Compound & Theory & Remark & Log10 of the forward rate constant in s⁻¹ (200 °C) & Log10 of the forward rate constant in s⁻¹ (300 °C) & Log10 of the forward rate constant in s⁻¹ (400 °C) & Log10 of the backward rate constant in s⁻¹ (300 °C, per site at unit coverages) \\
\hline
surface reaction CH3CH(CH3)CH2C(CH3)CH3_ads → CH3CH(CH3)CHC(CH3)CH3_ads + H_ads on single-crystal Ru(10-15) & harmonic transition-state theory on RPBE//rev-vdW-DF2 & - & 13.0 & 13.1 & 13.1 & 5.7 \\
the reaction CH2CH(CH2)O* → CH2CHO* + CH2* on Mo(110) & harmonic transition-state theory on r2SCAN+rVV10//rev-vdW-DF2 & the same calculation in rev-vdW-DF2 missed its lab check on barriers & 8.8 & 9.6 & 10.1 & 4.0 \\